First-principles data

MnSe (P6422) by r2SCAN meta-GGA → maximum local moment m$_{max}$ 4.30 μ_B, magnetisation μ$_{0M}$ 0.00 T, ferromagnetic stabilization energy relative to the lowest competing magnetic order -101.5 meV per magnetic atom
Rb$_{2}$Ag$_{2}$SiTe$_{4}$ (#72) by HSE06 hybrid DFT → theoretical VBM–CBM gap 1.74 eV